First-principles data

β-In0.5Ga1.5O3–β-AlIn0.5Ga0.5O3 heterointerface, strained to β-In0.5Ga1.5O3 (−201) by a dielectric-dependent hybrid with spin–orbit coupling => conduction band offset (β-AlIn0.5Ga0.5O3 relative to β-In0.5Ga1.5O3) 0.453 eV, theoretical energy gap of β-In0.5Ga1.5O3 4.42 eV, theoretical energy gap of β-AlIn0.5Ga0.5O3 5.04 eV
Sr0.5Ca0.5TiO3–calcium titanate heterointerface, strained to AgNbO3 (001) by a dielectric-dependent hybrid with spin–orbit coupling (remark: this method failed a lab check: barrier for electrons) => conduction band offset (CaTiO3 relative to Sr0.5Ca0.5TiO3) 0.0216 eV
Si0.34375Ge0.65625–Si0.03125Ge0.96875 heterointerface, strained to Si0.625Ge0.375 (110) by HSE06 with spin–orbit coupling => conduction band offset (Si0.03125Ge0.96875 relative to Si0.34375Ge0.65625) 0.0664 eV, valence band offset (Si0.34375Ge0.65625 relative to Si0.03125Ge0.96875) -0.331 eV, theoretical energy gap of Si0.34375Ge0.65625 0.811 eV, theoretical energy gap of Si0.03125Ge0.96875 0.546 eV
β-Al0.75Ga1.25O3–β-Al1.5Ga0.5O3 heterointerface, strained to β-Al0.75Ga1.25O3 (010) by a dielectric-dependent hybrid with spin–orbit coupling => conduction band offset (β-Al1.5Ga0.5O3 relative to β-Al0.75Ga1.25O3) 0.731 eV, theoretical energy gap of β-Al0.75Ga1.25O3 5.97 eV, theoretical energy gap of β-Al1.5Ga0.5O3 6.86 eV
CaHf0.5Sn0.5O3–CaHf0.25Sn0.75O3 heterointerface, strained to SrTiO3 (001) by a dielectric-dependent hybrid with spin–orbit coupling (remark: this method failed a lab check: barrier for electrons) => conduction band offset (CaHf0.25Sn0.75O3 relative to CaHf0.5Sn0.5O3) -1.21 eV
In0.3125Ga0.6875P–Al0.1875Ga0.8125As0.25P0.75 heterointerface, strained to GaAs (001) by HSE06 with spin–orbit coupling => conduction band offset (Al0.1875Ga0.8125As0.25P0.75 relative to In0.3125Ga0.6875P) -0.149 eV, valence band offset (In0.3125Ga0.6875P relative to Al0.1875Ga0.8125As0.25P0.75) -0.0909 eV, theoretical energy gap of In0.3125Ga0.6875P 1.96 eV, theoretical energy gap of Al0.1875Ga0.8125As0.25P0.75 1.72 eV
potassium niobate–strontium hafnate heterointerface, strained to KNbO3 (001) by a dielectric-dependent hybrid with spin–orbit coupling (remark: this method failed a lab check: barrier for electrons) => conduction band offset (SrHfO3 relative to KNbO3) 3.05 eV
La0.5Y0.5Al0.25Sc0.75O3–Ba0.5Sr0.5TiO3 heterointerface, strained to Sr0.5Pb0.5TiO3 (001) by a dielectric-dependent hybrid with spin–orbit coupling (remark: this method failed a lab check: barrier for electrons) => conduction band offset (Ba0.5Sr0.5TiO3 relative to La0.5Y0.5Al0.25Sc0.75O3) -2.84 eV
Zn0.4375Cd0.5625Se–Zn0.125Cd0.25Mg0.625S0.875Se0.125 heterointerface, strained to InP (001) by HSE06 with spin–orbit coupling => conduction band offset (Zn0.125Cd0.25Mg0.625S0.875Se0.125 relative to Zn0.4375Cd0.5625Se) 0.696 eV, valence band offset (Zn0.4375Cd0.5625Se relative to Zn0.125Cd0.25Mg0.625S0.875Se0.125) 0.815 eV, theoretical energy gap of Zn0.4375Cd0.5625Se 1.68 eV, theoretical energy gap of Zn0.125Cd0.25Mg0.625S0.875Se0.125 3.20 eV
β-Al0.25Ga1.75O3–β-Ga2O3 heterointerface, strained to β-Ga2O3 (001) by a dielectric-dependent hybrid with spin–orbit coupling => conduction band offset (β-Ga2O3 relative to β-Al0.25Ga1.75O3) -0.177 eV, theoretical energy gap of β-Al0.25Ga1.75O3 5.23 eV, theoretical energy gap of β-Ga2O3 5.04 eV
In0.3125Al0.6875P/Al0.0625Ga0.9375As0.1875P0.8125 on GaAs(001) by HSE06 with spin–orbit coupling => conduction band offset (Al0.0625Ga0.9375As0.1875P0.8125 relative to In0.3125Al0.6875P) 0.102 eV, valence band offset (In0.3125Al0.6875P relative to Al0.0625Ga0.9375As0.1875P0.8125) -0.533 eV, theoretical energy gap of In0.3125Al0.6875P 2.09 eV, theoretical energy gap of Al0.0625Ga0.9375As0.1875P0.8125 1.66 eV
In0.5Ga0.5As0.125Sb0.875–In0.9375Al0.0625Sb heterointerface, strained to In0.5625Al0.4375Sb (001) by HSE06 with spin–orbit coupling (remark: a layer has next to no gap) => conduction band offset (In0.9375Al0.0625Sb relative to In0.5Ga0.5As0.125Sb0.875) 0.271 eV, valence band offset (In0.5Ga0.5As0.125Sb0.875 relative to In0.9375Al0.0625Sb) -0.0357 eV, theoretical energy gap of In0.5Ga0.5As0.125Sb0.875 -0.00297 eV, theoretical energy gap of In0.9375Al0.0625Sb 0.232 eV
Al0.6875Ga0.3125N–Al0.3125Ga0.6875N heterointerface, strained to GaN (0001) by HSE06 with spin–orbit coupling => conduction band offset (Al0.3125Ga0.6875N relative to Al0.6875Ga0.3125N) -0.476 eV, theoretical energy gap of Al0.6875Ga0.3125N 4.45 eV, theoretical energy gap of Al0.3125Ga0.6875N 3.80 eV
InAs/InAs0.6875P0.3125 on InAs0.6875P0.3125(001) by HSE06 with spin–orbit coupling => conduction band offset (InAs0.6875P0.3125 relative to InAs) 0.141 eV, valence band offset (InAs relative to InAs0.6875P0.3125) 0.153 eV, theoretical energy gap of InAs 0.310 eV, theoretical energy gap of InAs0.6875P0.3125 0.605 eV
Al0.25Ga0.75As0.75Sb0.25/In0.125Al0.125Ga0.75As on GaAs(001) by HSE06 with spin–orbit coupling => conduction band offset (In0.125Al0.125Ga0.75As relative to Al0.25Ga0.75As0.75Sb0.25) -0.282 eV, valence band offset (Al0.25Ga0.75As0.75Sb0.25 relative to In0.125Al0.125Ga0.75As) 0.296 eV, theoretical energy gap of Al0.25Ga0.75As0.75Sb0.25 1.27 eV, theoretical energy gap of In0.125Al0.125Ga0.75As 1.28 eV
germanium–Si0.875Sn0.125 heterointerface, strained to Si0.375Ge0.625 (001) by HSE06 with spin–orbit coupling => conduction band offset (Si0.875Sn0.125 relative to Ge) -0.419 eV, valence band offset (Ge relative to Si0.875Sn0.125) 0.554 eV, theoretical energy gap of Ge 0.695 eV, theoretical energy gap of Si0.875Sn0.125 0.830 eV
Al0.8125Ga0.1875N–Al0.0625Ga0.9375N heterointerface, strained to GaN (0001) by HSE06 with spin–orbit coupling => conduction band offset (Al0.0625Ga0.9375N relative to Al0.8125Ga0.1875N) -0.938 eV, theoretical energy gap of Al0.8125Ga0.1875N 4.67 eV, theoretical energy gap of Al0.0625Ga0.9375N 3.35 eV
In0.1875Al0.6875Ga0.125As–gallium arsenide heterointerface, strained to GaAs (001) by HSE06 with spin–orbit coupling => conduction band offset (GaAs relative to In0.1875Al0.6875Ga0.125As) -0.219 eV, valence band offset (In0.1875Al0.6875Ga0.125As relative to GaAs) -0.320 eV, theoretical energy gap of In0.1875Al0.6875Ga0.125As 1.84 eV, theoretical energy gap of GaAs 1.30 eV
GaAs0.9375P0.0625–AlAs0.5P0.5 heterointerface, strained to GaAs (001) by HSE06 with spin–orbit coupling => conduction band offset (AlAs0.5P0.5 relative to GaAs0.9375P0.0625) -0.169 eV, valence band offset (GaAs0.9375P0.0625 relative to AlAs0.5P0.5) 0.737 eV, theoretical energy gap of GaAs0.9375P0.0625 1.35 eV, theoretical energy gap of AlAs0.5P0.5 1.92 eV
Si0.625Ge0.375–Si0.84375Ge0.15625 heterointerface, strained to Si (001) by HSE06 with spin–orbit coupling => conduction band offset (Si0.84375Ge0.15625 relative to Si0.625Ge0.375) -0.0826 eV, valence band offset (Si0.625Ge0.375 relative to Si0.84375Ge0.15625) 0.227 eV, theoretical energy gap of Si0.625Ge0.375 0.856 eV, theoretical energy gap of Si0.84375Ge0.15625 1.00 eV
In0.1875Ga0.8125As/In0.4375Ga0.5625As0.875P0.125 on GaAs(001) by HSE06 with spin–orbit coupling => conduction band offset (In0.4375Ga0.5625As0.875P0.125 relative to In0.1875Ga0.8125As) -0.0886 eV, valence band offset (In0.1875Ga0.8125As relative to In0.4375Ga0.5625As0.875P0.125) -0.0244 eV, theoretical energy gap of In0.1875Ga0.8125As 1.03 eV, theoretical energy gap of In0.4375Ga0.5625As0.875P0.125 0.922 eV
In0.3125Ga0.6875As–In0.5625Al0.4375As heterointerface, strained to InP (001) by HSE06 with spin–orbit coupling => conduction band offset (In0.5625Al0.4375As relative to In0.3125Ga0.6875As) 0.411 eV, valence band offset (In0.3125Ga0.6875As relative to In0.5625Al0.4375As) 0.293 eV, theoretical energy gap of In0.3125Ga0.6875As 0.589 eV, theoretical energy gap of In0.5625Al0.4375As 1.29 eV
In0.4375Al0.5625As0.625P0.375–Al0.6875Ga0.3125As heterointerface, strained to In0.1875Al0.8125As (001) by HSE06 with spin–orbit coupling => conduction band offset (Al0.6875Ga0.3125As relative to In0.4375Al0.5625As0.625P0.375) -0.0459 eV, valence band offset (In0.4375Al0.5625As0.625P0.375 relative to Al0.6875Ga0.3125As) -0.114 eV, theoretical energy gap of In0.4375Al0.5625As0.625P0.375 1.99 eV, theoretical energy gap of Al0.6875Ga0.3125As 1.83 eV
In0.1875Al0.8125Sb–GaAs0.0625Sb0.9375 heterointerface, strained to GaAs0.0625Sb0.9375 (001) by HSE06 with spin–orbit coupling => conduction band offset (GaAs0.0625Sb0.9375 relative to In0.1875Al0.8125Sb) -0.442 eV, valence band offset (In0.1875Al0.8125Sb relative to GaAs0.0625Sb0.9375) -0.258 eV, theoretical energy gap of In0.1875Al0.8125Sb 1.26 eV, theoretical energy gap of GaAs0.0625Sb0.9375 0.561 eV
In0.25Al0.125Ga0.625As–Al0.0625Ga0.9375As0.75Sb0.25 heterointerface, strained to GaAs (001) by HSE06 with spin–orbit coupling => conduction band offset (Al0.0625Ga0.9375As0.75Sb0.25 relative to In0.25Al0.125Ga0.625As) 0.187 eV, valence band offset (In0.25Al0.125Ga0.625As relative to Al0.0625Ga0.9375As0.75Sb0.25) -0.316 eV, theoretical energy gap of In0.25Al0.125Ga0.625As 1.16 eV, theoretical energy gap of Al0.0625Ga0.9375As0.75Sb0.25 1.03 eV
AlAs0.25P0.75/AlAs0.5625P0.4375 on GaAs(001) by HSE06 with spin–orbit coupling => conduction band offset (AlAs0.5625P0.4375 relative to AlAs0.25P0.75) 0.140 eV, valence band offset (AlAs0.25P0.75 relative to AlAs0.5625P0.4375) -0.0966 eV, theoretical energy gap of AlAs0.25P0.75 1.87 eV, theoretical energy gap of AlAs0.5625P0.4375 1.91 eV
In0.9375Al0.0625P/In0.8125Al0.1875As0.3125P0.6875 on InP(001) by HSE06 with spin–orbit coupling => conduction band offset (In0.8125Al0.1875As0.3125P0.6875 relative to In0.9375Al0.0625P) 0.0162 eV, valence band offset (In0.9375Al0.0625P relative to In0.8125Al0.1875As0.3125P0.6875) -0.0862 eV, theoretical energy gap of In0.9375Al0.0625P 1.48 eV, theoretical energy gap of In0.8125Al0.1875As0.3125P0.6875 1.41 eV
In0.25Ga0.75N–In0.3125Al0.375Ga0.3125N heterointerface, strained to Mg0.3125Zn0.6875O (0001) by HSE06 with spin–orbit coupling => conduction band offset (In0.3125Al0.375Ga0.3125N relative to In0.25Ga0.75N) 0.282 eV, theoretical energy gap of In0.25Ga0.75N 2.29 eV, theoretical energy gap of In0.3125Al0.375Ga0.3125N 2.69 eV
gallium phosphide–GaAs0.375P0.625 heterointerface, strained to GaP (001) by HSE06 with spin–orbit coupling => conduction band offset (GaAs0.375P0.625 relative to GaP) -0.0114 eV, valence band offset (GaP relative to GaAs0.375P0.625) -0.317 eV, theoretical energy gap of GaP 2.22 eV, theoretical energy gap of GaAs0.375P0.625 1.89 eV
Si0.75Ge0.25/Si0.375Ge0.625 on Ge(001) by HSE06 with spin–orbit coupling => conduction band offset (Si0.375Ge0.625 relative to Si0.75Ge0.25) 0.360 eV, valence band offset (Si0.75Ge0.25 relative to Si0.375Ge0.625) -0.177 eV, theoretical energy gap of Si0.75Ge0.25 0.537 eV, theoretical energy gap of Si0.375Ge0.625 0.719 eV
In0.4375Al0.5625As0.4375P0.5625/InP on GaP0.25Sb0.75(110) by HSE06 with spin–orbit coupling => conduction band offset (InP relative to In0.4375Al0.5625As0.4375P0.5625) -0.340 eV, valence band offset (In0.4375Al0.5625As0.4375P0.5625 relative to InP) 0.0786 eV, theoretical energy gap of In0.4375Al0.5625As0.4375P0.5625 1.51 eV, theoretical energy gap of InP 1.25 eV
Si0.21875Ge0.78125–silicon heterointerface, strained to Si0.21875Ge0.78125 (001) by HSE06 with spin–orbit coupling => conduction band offset (Si relative to Si0.21875Ge0.78125) -0.737 eV, valence band offset (Si0.21875Ge0.78125 relative to Si) 0.414 eV, theoretical energy gap of Si0.21875Ge0.78125 0.933 eV, theoretical energy gap of Si 0.610 eV